At the HSE06 ΔSCF on r2SCAN geometries level, P on Si's site next to a vacancy of N in β-Si3N4 (P63/m) (charge +2, on the N site with 3 Si at 1.73 to 1.74 Å, atom: N with 1 P at 1.72 Å and 2 Si at 1.77 to 1.80 Å, 1.7 Å from the defect) (remark: such values missed their lab check) shows a core-level N 1s binding-energy shift (relative to the same site in the perfect crystal) of 1.45 eV and a core-level N 1s binding-energy shift (relative to the mean over N's sites in the perfect crystal) of 1.55 eV.